Calculated properties

Calculations on the (001) surface of Hf2Co3Si4 (P21/c) (9.6 Å film) with GGA-PBEsol yield a density of states within about 0.2 eV of the Fermi energy of 0.670 states/eV per atom.

With r²SCAN+SOC, we obtain for a (110)-oriented Te4Ti surface (P4/mcc) (film 18.2 angstroms in thickness) a density of states within about 0.2 eV of the Fermi energy of 0.290 states/eV per atom.

Calculations on Heusler NbNi2Ga (Fm-3m) with vdW-DF-cx yield a density of states within about 0.2 eV of the Fermi energy of 0.629 states/eV per atom and an average electron speed at the Fermi level of 3.205 10⁵ m/s.

Calculations on a (110)-oriented Co2Fe5NiPt2 surface (P4mm) (film 5.7 angstroms in thickness) with r²SCAN+rVV10 (remark: doubtful) yield a density of states within about 0.2 eV of the Fermi energy of 0.551 states/eV per atom and a near-E_F spin polarization of -56.80 %.

Calculations on the (10-10) surface of YNb2B6 (P6/mmm) (9.4 Å film) with r2SCAN meta-GGA yield a density of states within about 0.2 eV of the Fermi energy of 0.336 states/eV per atom.

With vdW-DF3-opt2, we obtain for Ni4PtSc5 (P4/mmm) a density of states within about 0.2 eV of the Fermi energy of 0.712 states/eV per atom.

With GGA-PBEsol, we obtain for a (010)-oriented AgAu2Ca2In3Y surface (Amm2) (film 13.5 angstroms in thickness) (remark: doubtful) a density of states within about 0.2 eV of the Fermi energy of 0.665 states/eV per atom.

Calculations on the (11-20) surface of HfZrSbAs (P-3m1) (5.8 Å film) with GGA-PBEsol yield a density of states within about 0.2 eV of the Fermi energy of 0.479 states/eV per atom.

With r2SCAN meta-GGA, we obtain for a (110) thin film of Ta2W (thickness ≈ 9 Å, indexed as {611} in the underlying cubic cell, Mo substituted for the outermost W) a density of states within about 0.2 eV of the Fermi energy of 0.923 states/eV per atom.

With r2SCAN meta-GGA, we obtain for a (100)-oriented Ni4Zn surface (I4/m) (film 8.3 angstroms in thickness) a density of states within about 0.2 eV of the Fermi energy of 0.854 states/eV per atom, a near-E_F spin polarization of -62.88 % and a maximum site-projected spin moment of 0.810 μ_B.

Calculations on a (100) film of Pd8Ag (about 8 Å thick ({110} on the underlying cubic axes)) with r2SCAN meta-GGA yield a density of states within about 0.2 eV of the Fermi energy of 1.722 states/eV per atom.

Calculations on a (001)-oriented Ga4In4Mg surface (I4/mmm) (film 7.1 angstroms in thickness) with GGA-PBEsol (remark: doubtful) yield a density of states within about 0.2 eV of the Fermi energy of 0.267 states/eV per atom.

Calculations on an atomically thin sheet of NiSe2 (P-3m1) (layer count 3) with r2SCAN meta-GGA yield a density of states within about 0.2 eV of the Fermi energy of 0.479 states/eV per atom.

With r2SCAN meta-GGA, we obtain for AlMo (Fd-3m) a density of states within about 0.2 eV of the Fermi energy of 0.246 states/eV per atom.

Calculations on the (11-20) surface of ScPd2Ga (P63/mmc) (10.6 Å film) with BEEF-vdW yield a density of states within about 0.2 eV of the Fermi energy of 0.598 states/eV per atom.

Calculations on a (311)-oriented Au surface (Im-3m) (film 12.2 angstroms in thickness) with HSE06 hybrid DFT yield a density of states within about 0.2 eV of the Fermi energy of 0.234 states/eV per atom.

Calculations on a (11-20)-oriented IrRhSi2Zn4 surface (P-6m2) (film 6.0 angstroms in thickness) with r2SCAN meta-GGA (remark: doubtful) yield a density of states within about 0.2 eV of the Fermi energy of 0.436 states/eV per atom.

Calculations on Rh5Sn (Cmmm) with DFT-LDA yield a density of states within about 0.2 eV of the Fermi energy of 1.235 states/eV per atom.

Calculations on a (311)-oriented Te surface (Pm-3m) (film 10.5 angstroms in thickness) with r2SCAN meta-GGA yield a density of states within about 0.2 eV of the Fermi energy of 0.437 states/eV per atom.

With r²SCAN+SOC, we obtain for a (110)-oriented MoPdTi2 surface (Fm-3m) (film 11.0 angstroms in thickness) a density of states within about 0.2 eV of the Fermi energy of 0.714 states/eV per atom.

With r²SCAN+SOC, we obtain for a (11-20)-oriented AuBi6Pd surface (R-3) (film 10.5 angstroms in thickness) a density of states within about 0.2 eV of the Fermi energy of 0.467 states/eV per atom.

Calculations on a (010)-oriented AsNbP2Ta2 surface (Amm2) (film 5.0 angstroms in thickness) with r2SCAN meta-GGA yield a density of states within about 0.2 eV of the Fermi energy of 0.489 states/eV per atom.

With HSE06 hybrid DFT, we obtain for a (010)-oriented CrN6Ti5 surface (C2/m) (film 13.3 angstroms in thickness) (remark: not the ground state) a density of states within about 0.2 eV of the Fermi energy of 0.214 states/eV per atom, a near-E_F spin polarization of -4.06 % and a maximum site-projected spin moment of 2.431 μ_B.

Calculations on a (110)-oriented Sn2SrZn surface (P21/m) (film 9.8 angstroms in thickness) with HISS (remark: doubtful: the cells may differ in a second way, such as a distortion that only some of them made, so their differences needn't come from the stated change) yield a density of states within about 0.2 eV of the Fermi energy of 0.281 states/eV per atom.